First-principles data

Pd₈Ge₂Si (C2/m, no. 12), (20-1) facet by DFT-r2SCAN => surface energy σ 1.47 J/m2
L21 Co₂MnTi by DFT-r2SCAN => incompressibility 168 GPa
InBiTeO₆ (P-31c, no. 163) by Meep, on r2SCAN with the gap of HSE06 => efficiency of one zone of a flat lens at a wavelength of 633 nm 36 %
Cd₂OTe (I-42d, no. 122) by Boltzmann equation in r2SCAN+rVV10 => proportion of κ_L due to wave-like phonon tunnelling at 300 K (Boltzmann equation, r2SCAN) 5.13 %, mean ratio of phonon line width to phonon frequency at 300 K (DFT-BTE, r2SCAN) 2.37 %
ZnCdGe₂P₄ (P2₁2₁2, no. 18) by DFT-HSE06 => computed smallest direct band-gap energy E_g,dir 1.97 eV, crystal density 4.36 g/cm³, energy relative to the most stable decomposition products 6 meV/atom
monoclinic MoGd₂O₆ by DFT-r2SCAN => MFP below which phonons contribute 50% of κ_lat at 300 K (r²SCAN, BTE) 26.4 nm, four-phonon (4ph) share of scattering among the phonons responsible for heat transport at 300 K from the Peierls–Boltzmann equation in r2SCAN 4.7 %
Cd₂CaSe₃ (Cc, no. 9) by DFT-r2SCAN => incompressibility 45 GPa
TiSn9O20 (C2/m) by Boltzmann equation in r2SCAN+rVV10 => r2SCAN Boltzmann-transport lattice thermal conductivity anisotropy (highest/lowest direction) at 300 K 1.38, r2SCAN BTE phonon thermal conductivity κ_ph in the direction of poorest heat conduction at 300 K 20.73 W m⁻¹ K⁻¹, mean ratio of phonon line width to phonon frequency at 300 K (DFT-BTE, r2SCAN) 0.93 %, r²SCAN+rVV10 κ_l,avg at T = 300 K 24.61 W m⁻¹ K⁻¹
Nb₂LaCsO₇ (P4/mmm, no. 123), (001) facet by r2SCAN+rVV10 => surface energy σ 0.41 J/m2
ilmenite NaSbO3 (R-3) by optB86b-vdW => formation enthalpy -1.72 eV atom⁻¹
Al₃Ge (Pm-3m, no. 221) by Meep, on r2SCAN => contrast of the reticle's dense line/space pattern 93.7 %, reticle-induced offset in best focus between two pitches 19.0 nm
Sc4GaS3 (C2/m) by DFT-r2SCAN => crystal density 3.87 g/cm³, energy relative to the most stable decomposition products 39 meV/atom, cohesive energy per atom 5.20 eV atom⁻¹, DOS(E_F) 0.42 per eV per atom
KSi (potassium silicide) (I4₁/acd, no. 142) by Boltzmann equation in r2SCAN => proportion of κ_L due to wave-like phonon tunnelling at 300 K (Boltzmann equation, r2SCAN) 34.93 %, r2SCAN Boltzmann-transport lattice thermal conductivity anisotropy (highest/lowest direction) at 300 K 1.16, r2SCAN BTE phonon thermal conductivity κ_ph in the direction of poorest heat conduction at 300 K 0.59 W m⁻¹ K⁻¹, mean ratio of phonon line width to phonon frequency at 300 K (DFT-BTE, r2SCAN) 3.40 %, lattice thermal conductivity (κ_xx + κ_yy + κ_zz)/3 at 300 K (r2SCAN, BTE) 0.66 W m⁻¹ K⁻¹
MnFe4Si3 (Im-3m) by DFT-r2SCAN => G 175 GPa, modulus of elasticity 432 GPa
ZrSc (P-6m2, no. 187) by r2SCAN, for the best-conducting or the mean polarisation (remark: above a zero of ε1 at 0.48 eV that is too damped to count) => energy of the first plasmon for the polarisation of highest conductivity or averaged over polarisations 8.48 eV
Sr7ZrN6 (Pbcn) by AMSET (on r2SCAN's bands) => μ_e in the photodiode 56.8 cm2/V·s, hole mobility in the photodiode 1.0 cm2/V·s